Calculated properties

MgMn2Hg2Te5 (Cm), spins ferromagnetic by DFT-HSE06 → theoretical band gap 1.18 eV
LiCo2IO6 (R3) by PBEsol+DMFT → theoretical band gap 0.41 eV